DFT results

Si(100)-(2×1), with one Cl on each dimer atom, etch step (*Si)2(*SiCl)Si• + FNO(g) → (*Si)2(*SiCl)SiF + NO(g) (the dangling bond taking F from FNO), 1.18 nm² cell by r2SCAN+rVV10 (remark: its k-points omit Γ, so the gap may be too wide) => calculated band gap of the thin slab before the reaction step, including surface states 1.12 eV, calculated electronic gap of the thin product slab (surface states included, no gas-phase products present) 1.50 eV